Computed values

1. MgY2FeO6 in C2/m, No. 12, P = 6 GPa: GGA-PBEsol density of states within about 0.2 eV of the Fermi level 0.514 states/eV per atom, spin polarisation near the Fermi level -100 %, largest spin moment on one atom 1.666 μB
2. Ti2AuAl in I4/mmm: r²SCAN+SOC density of states within about 0.2 eV of the Fermi level 1.185 states/eV per atom
3. ScPt2Cu in P4/mmm, No. 123: vdW-DF3-opt2 density of states within about 0.2 eV of the Fermi level 0.171 states/eV per atom, mean Fermi velocity 5.226 10⁵ m/s
4. LaCoZn3 in Pm-3m, at 15 GPa: GGA-PBEsol density of states within about 0.2 eV of the Fermi level 0.753 states/eV per atom
5. δ-AuSn in P63/mmc, +2% biaxial strain in the (0001) plane, other dimensions held: MVS density of states within about 0.2 eV of the Fermi level 0.328 states/eV per atom, mean Fermi velocity 12.16 10⁵ m/s
6. La4RhAg2In in R-3m, No. 166: GAM density of states within about 0.2 eV of the Fermi level 0.864 states/eV per atom
7. NbPt in Pmma, No. 51, shear strain of +3.6% between the [010] and [001] directions: LAK density of states within about 0.2 eV of the Fermi level 0.830 states/eV per atom, mean Fermi velocity 4.154 10⁵ m/s
8. Ca2AuCu4As3 in P-4m2, No. 115: r²SCAN density of states within about 0.2 eV of the Fermi level 0.299 states/eV per atom
9. HfZr2PtAu2Al3 in Amm2, -3% biaxial strain in the (001) plane: DFT-LDA density of states within about 0.2 eV of the Fermi level 0.369 states/eV per atom
10. Ti4Ge2SnPb in P2/m: HSE density of states within about 0.2 eV of the Fermi level 0.330 states/eV per atom, shear modulus (Hill average) 31.67 GPa, Young's modulus (Hill average) 86.13 GPa, Poisson's ratio (Hill average) 0.360, longitudinal speed of sound in a polycrystal 4.512 km/s, transverse speed of sound in a polycrystal 2.112 km/s
11. Ba2SnGeO6 in P4/mmm, No. 123, +2.4% biaxial strain parallel to (001), zero out-of-plane strain: GGA-PBEsol density of states within about 0.2 eV of the Fermi level 0.206 states/eV per atom, energy relative to the unstrained cell 15.56 meV/atom, mean in-plane stress, positive in tension 7.740 GPa
12. HfNiSi3 in P2/m, +0.8% biaxial strain in the (100) plane: HSE density of states within about 0.2 eV of the Fermi level 0.149 states/eV per atom, energy relative to the unstrained cell 2.021 meV/atom, mean in-plane stress, positive in tension 2.792 GPa
13. Ti2V2C3 in R3m, +1% biaxial strain in the (0001) plane: WC density of states within about 0.2 eV of the Fermi level 0.513 states/eV per atom
14. Zn2Gd in Fd-3m, No. 227, uniaxial [110] strain of +2%: r²SCAN density of states within about 0.2 eV of the Fermi level 0.510 states/eV per atom, largest spin moment on one atom 6.897 μB
15. Ti2TaW6 in C2/m: GGA-PBEsol density of states within about 0.2 eV of the Fermi level 0.812 states/eV per atom, shear modulus (Hill average) 90.38 GPa, Young's modulus (Hill average) 242.6 GPa, Poisson's ratio (Hill average) 0.342, longitudinal speed of sound in a polycrystal 4.829 km/s, transverse speed of sound in a polycrystal 2.367 km/s
16. Sc2ZrAs3 in I4/mmm, No. 139: LDA (VWN) density of states within about 0.2 eV of the Fermi level 0.311 states/eV per atom